crystal & space group & case & functional & result \\
\hline
Zr$_2$InN & R3m & - & r2SCAN & volume 17.5 Å³/atom \\
Rh$_2$PdZn$_3$ & P4/mmm & +1% biaxial strain in the (100) plane & HSE12s & calculated band gap 0.00 eV \\
W$_2$GaP & P4mm & - & r2SCAN & density of states within about 0.2 eV of the Fermi level 0.245 states/eV per atom; mean Fermi velocity 3.936 10⁵ m/s \\
SrAu3Ga2 & P6/mmm & - & SCAN & energy of formation -0.59 eV/atom \\